DFT results

DD-PBE0 on HSE06 geometries gives Ir at the Al position (Ir$_{Al}$) in w-aluminum nitride (charge +1, spin 1/2, about C1 symmetry, nucleus: N with 3 Al at 1.87 to 1.92 Å and 1 Ir at 1.97 Å, 1.97 Å from the atom with the most spin) a ¹⁴N isotropic hyperfine coupling constant of 9.86 MHz, a ¹⁴N anisotropic hyperfine constant b (A∥ = a + 2b) of 6.51 MHz and an atomic spin population (Voronoi partitioning) of 0.116 electrons.